We ran DFT (LDA) on the (100) face of nickel hafnium arsenide (NiHfAs2) (P4/nmm) (film 5.7 angstroms in thickness) and found that its DOS within ~0.2 eV of EF is 0.599 states/eV per atom.
We ran HSEsol on the Ni3Se4Te2(110) surface (C2/m) (film 3.6 angstroms in thickness) (remark: doubtful: the k-mesh, or the interpolation on it, may be too coarse) and found that its DOS within ~0.2 eV of EF is 0.235 states/eV per atom.
When the (100) face of Pd-Ag-Ga compound Pd4Ag3Ga (I4/mmm) (film 10.4 angstroms in thickness) is calculated with DFT-PBEsol, the DOS within ~0.2 eV of EF is 0.283 states/eV per atom.
When the Ti-V-W-Mn compound TiVWMn (F-43m) is calculated with BLYP, the DOS within ~0.2 eV of EF is 1.130 states/eV per atom and the ⟨vF⟩ is 3.812 10⁵ m/s.
We ran optB86b-vdW on the (10-11) face of V-Ru compound V2Ru (P-3m1) (film 10.7 angstroms in thickness) and found that its DOS within ~0.2 eV of EF is 0.965 states/eV per atom.
When the (100) face of niobium vanadium carbide (NbVC) (Pnma) (film 15.7 angstroms in thickness) is calculated with BLYP, the DOS within ~0.2 eV of EF is 0.660 states/eV per atom.
We ran DFT-HSE06 on the (110) face of Co-Pd compound CoPd3 (P4/mmm) (film 7.6 angstroms in thickness) and found that its DOS within ~0.2 eV of EF is 0.272 states/eV per atom, its spin polarisation of the electronic states near the Fermi level is -17.28 % and its highest spin moment of any atom is 2.579 μB.
We ran DFT-r2SCAN on the (001) face of tungsten phosphide (WP4) (C2/c) (film 10.9 angstroms in thickness) and found that its DOS within ~0.2 eV of EF is 0.319 states/eV per atom.